[DFT-PBEsol] PdNi in R-3m: lattice constant a = 2.653 Å, c = 12.51 Å, ρ_calc = 10.78 g cm⁻³, average nearest-neighbor distance = 2.588 Å, closest atom–atom distance = 2.588 Å